First-principles data

Within r2SCAN, Pd4SiTe (P4/mmm) is found to have a volumetric mass density of 9.07 g cm⁻³, a formation energy with respect to competing phases of 89 meV atom⁻¹, an E_coh per atom of 4.34 eV atom⁻¹ and a D(E_F) of 0.51 per eV per atom.
ScGeSi (Cmcm) was studied in PBEsol, where its volumetric mass density equals 4.72 g cm⁻³ and its D(E_F) equals 0.36 per eV per atom.
bismuth telluride chloride (Pnma) was studied in r2SCAN+rVV10, where its volumetric mass density equals 6.71 g cm⁻³ and its E_coh per atom equals 2.82 eV atom⁻¹.
Within PBEsol, Hf2AuN (P63/mmc) is found to have a volumetric mass density of 15.19 g cm⁻³ and a D(E_F) of 0.31 per eV per atom.
LiBaCu2Sb2 (P-3m1) was studied in r2SCAN, where its volumetric mass density equals 6.22 g cm⁻³, its formation energy with respect to competing phases equals 34 meV atom⁻¹, its E_coh per atom equals 3.34 eV atom⁻¹ and its D(E_F) equals 0.39 per eV per atom.
Within r2SCAN+rVV10, cesium dibromochloride (P4/mmm) is found to have a volumetric mass density of 2.96 g cm⁻³, a formation energy with respect to competing phases of 100 meV atom⁻¹ and an E_coh per atom of 2.39 eV atom⁻¹.
Within r2SCAN, LiGaF4 (Cmmm) is found to have a volumetric mass density of 4.06 g cm⁻³ and an E_coh per atom of 4.33 eV atom⁻¹.
Within r2SCAN, HgNbO3 (P21/c) is found to have a volumetric mass density of 7.42 g cm⁻³, a formation energy with respect to competing phases of 62 meV atom⁻¹ and an E_coh per atom of 5.18 eV atom⁻¹.